Computed values

interstitial Mg in amorphous Ti47N33O20, relaxed from the largest voids, site-averaged | RPBE on r²SCAN geometries (remark: the same calculation in r2SCAN missed its lab check; a learned potential made the glass; the glass settled further at some sites; other atoms move most in some hops; single hops understate the barrier to diffusion) | lowest single-hop migration barrier: 1.07 eV | saddle-point solution energy of the lowest-barrier hop vs. bulk Mg: 1.33 eV
interstitial Zr in amorphous Ti47N33O20, relaxed from the largest voids, site-averaged | RPBE on r²SCAN geometries (remark: the same calculation in r2SCAN missed its lab check; a learned potential made the glass; single hops understate the barrier to diffusion) | lowest single-hop migration barrier: 1.56 eV | saddle-point solution energy of the lowest-barrier hop vs. bulk Zr: 1.05 eV
interstitial Hf in amorphous Ta50N32O18, relaxed from the largest voids, site-averaged | PBEsol on r²SCAN geometries (remark: the same calculation in r2SCAN missed its lab check; a learned potential made the glass; some hops don't start from their lowest state; single hops understate the barrier to diffusion) | lowest single-hop migration barrier: 1.12 eV | saddle-point solution energy of the lowest-barrier hop vs. bulk Hf: -0.35 eV
an extra Hf atom in amorphous W64B20N16, relaxed from the largest voids, mean over sites | DFT-r2SCAN (remark: this method missed its lab check; a learned potential made the glass; some hops don't start from their lowest state; single hops understate the barrier to diffusion) | lowest single-hop migration barrier: 2.94 eV | saddle-point solution energy of the lowest-barrier hop vs. bulk Hf: 2.15 eV
interstitial Nb in amorphous Cu50Zr50, relaxed from the largest voids, site-averaged | RPBE on r²SCAN geometries (remark: the same calculation in r2SCAN missed its lab check; a learned potential made the glass; other atoms move most in some hops; single hops understate the barrier to diffusion) | lowest single-hop migration barrier: 0.69 eV
an extra Zn atom in amorphous Ti47N33O20, relaxed from the largest voids, mean over sites | DFT-r2SCAN (remark: this method missed its lab check; a learned potential made the glass; the glass settled further at some sites; single hops understate the barrier to diffusion) | lowest single-hop migration barrier: 1.15 eV | saddle-point solution energy of the lowest-barrier hop vs. bulk Zn: 2.51 eV
interstitial Bi in amorphous Ti37Al27C36, relaxed from the largest voids, site-averaged | PBEsol on r²SCAN geometries (remark: the same calculation in r2SCAN missed its lab check; a learned potential made the glass; other atoms move most in some hops; single hops understate the barrier to diffusion) | lowest single-hop migration barrier: 1.30 eV
interstitial Zr in amorphous Ir45Ta55, relaxed from the largest voids, site-averaged | DFT-r2SCAN (remark: this method missed its lab check; a learned potential made the glass; single hops understate the barrier to diffusion) | lowest single-hop migration barrier: 1.54 eV